When Sc3SbO6 [R-3, rhombohedral] is calculated with DFT-HSE06, the computed band gap E_g is 2.9 eV.

We ran r2SCAN+rVV10 on YRu2 [P6_3/mmc, hexagonal] and found that its computed band gap E_g is 0.0 eV. In experiments on it, the band gap is 0 eV (C14, a metal, no gap).

We ran DFT-PBEsol on CuCrO4 [Cmcm, orthorhombic] and found that its computed band gap E_g is 0.0 eV.

When Hf4Ru12C3 [P4/mmm, tetragonal] is calculated with DFT-r2SCAN, the computed band gap E_g is 0.0 eV.

When ScZr3 [Pm-3m, cubic] is calculated with r2SCAN+rVV10, the computed band gap E_g is 0.0 eV.

When Bi2Sb2Te3 [R-3m] is calculated with DFT-HSE06, the computed band gap E_g is 0.0 eV.

When AgCd2InS4 [Pmn2_1, orthorhombic] is calculated with DD-RSH-CAM with spin-orbit coupling, the computed band gap E_g is 2.4 eV.

We ran DFT-HSE06 on YMn7O12 [Im-3, cubic] and found that its computed band gap E_g is 0.0 eV.

When Ga2Si2O7 [P2_1/c, monoclinic] is calculated with r2SCAN0, the computed band gap E_g is 7.2 eV.

When Cu2HgSnTe2Se2 [C2] is calculated with HSE06+D3, the computed band gap E_g is 0.5 eV.

When Sr3PbCl8 [I4/mmm, tetragonal] is calculated with DFT-HSE06, the computed band gap E_g is 5.4 eV.

When KCdI3 [C2/c] is calculated with DFT-HSE06, the computed band gap E_g is 3.5 eV.